First-principles data

| Formula | Space group | Case | Theory | Remark | Largest spin moment on one atom [μB] | experiment |
|---|---|---|---|---|---|---|
| MnTe | R-3m | - | DFT-r2SCAN | - | 4.239 | MnTe (NiAs type, P63/mmc): ordered moment = 5 μB (for Mn) |
| ordered Ba0.5Sr0.5RuO3 | P4/mmm | - | DFT-PBEsol | doubtful | 1.157 | - |
| Hg2CoNb2O8 | C2/c | - | DFT-r2SCAN | - | 2.690 | - |
| VCrCl6 | - | nanosheet | DFT-PBEsol | - | 2.862 | - |